DFT results

Task: estimate the r2SCAN meta-GGA result for ULi<sub>6</sub>O<sub>6</sub> [R-3m] ((0001) plane strained biaxially by +3%).
Answer: energy relative to the unstrained cell 11.66 meV/atom and mean in-plane stress, positive in tension 5.245 GPa

Task: estimate the optPBE-vdW result for Zn<sub>2</sub>Ru<sub>4</sub>VNb [P4/mmm] (ε = +1% along [110], all other strain components zero).
Answer: density of states within about 0.2 eV of the Fermi level 0.650 states/eV per atom, energy relative to the unstrained cell 1.542 meV/atom and uniaxial stress, positive in tension 3.469 GPa

Q: What does SCAN give for Pb<sub>3</sub>Sn<sub>5</sub>Si<sub>2</sub> [Imm2]?
A: The volume is 33.4 Å³ per atom.

Q: What does vdW-DF3-opt2 give for V5Se4 [I4/m]?
A: The density of states within about 0.2 eV of the Fermi level is 0.767 states/eV per atom.

Task: estimate the MS2 result for AgIn2AsS2 [I-4m2] (remark: doubtful: the gap is so narrow that the bands may be crossed or inverted).
Answer: calculated smallest direct gap 0.142 eV

Task: estimate the r2SCAN meta-GGA result for IrRuTaMg [F-43m].
Answer: shear modulus (Hill average) 131.3 GPa, Young's modulus (Hill average) 331.9 GPa, elastic constant C11 407.4 GPa, elastic constant C12 147.2 GPa, elastic constant C44 132.2 GPa and Poisson's ratio (Hill average) 0.264

Task: estimate the HSE06 hybrid DFT result for Al<sub>4</sub>Ga<sub>3</sub>InN<sub>8</sub> [P3m1] (under 12 GPa).
Answer: calculated smallest direct gap 2.765 eV and hole mass (harmonic mean over directions) 0.834 m_e

Q: What does r2SCAN meta-GGA give for Ag<sub>5</sub>LaSe<sub>4</sub> [C2/m] (at the lattice parameters of LaAg<sub>5</sub>S<sub>4</sub>)?
A: The mean distance to the nearest neighbour is 2.576 Å and the mean distance from the Se site to its first shell of neighbours is 2.664 Å.

Q: What does PET-OMAD-S (machine-learned potential) give for InZnPd<sub>4</sub>Sc<sub>2</sub> [C2]?
A: The energy of formation is -0.82 eV per atom.

Q: What does HSE06 hybrid DFT give for Ir<sub>2</sub>PdSi<sub>2</sub> [P-3m1]?
A: The elastic constant C33 is 213.1 GPa, the elastic constant C44 is 36.14 GPa, the Poisson's ratio (Hill average) is 0.411, the longitudinal speed of sound in a polycrystal is 4.610 km/s, the transverse speed of sound in a polycrystal is 1.794 km/s and the elastic Debye temperature is 249.5 K.

Task: estimate the EAM (force field) result for Co3Pt2Al3 [R-3m].
Answer: elastic constant C44 20.82 GPa, Poisson's ratio (Hill average) 0.423, longitudinal speed of sound in a polycrystal 4.040 km/s, transverse speed of sound in a polycrystal 1.477 km/s and elastic Debye temperature 211.4 K

Task: estimate the MACE-MPA-0 (machine-learned potential) result for Zr2Fe2In [P4/mbm] (remark: without LO-TO splitting).
Answer: top optical phonon 236 cm⁻¹

Q: What does PET-OMat-S (machine-learned potential) give for Al<sub>4</sub>CoCdO<sub>8</sub> [F-43m]?
A: The shear modulus (Hill average) is 76.32 GPa, the Young's modulus (Hill average) is 200.3 GPa, the elastic constant C11 is 238.7 GPa, the elastic constant C12 is 147.2 GPa, the elastic constant C44 is 107.5 GPa and the Poisson's ratio (Hill average) is 0.312.

Task: estimate the HSE06 hybrid DFT result for Ga<sub>4</sub>InAlCu<sub>2</sub>La<sub>2</sub> [Pmm2] ((100) plane strained biaxially by -0.75%).
Answer: volume 19.9 Å³ per atom

Task: estimate the PBEsol+DMFT result for Ga<sub>2</sub>Al<sub>2</sub>Co<sub>2</sub>Mn [P-4m2].
Answer: largest lasting moment of a d shell in the paramagnet 1.606 μB, largest instantaneous moment of a d shell 2.381 μB and mass enhancement of the quasiparticles 2.812

Q: What does r2SCAN meta-GGA give for Ni3GeSi2 [Pmm2] (+4.5% shear strain between [001] and [100])?
A: The mean distance to the nearest neighbour is 2.324 Å, the shortest distance from Ni to its first shell of neighbours is 2.289 Å and the longest distance from Ni to its first shell of neighbours is 2.756 Å.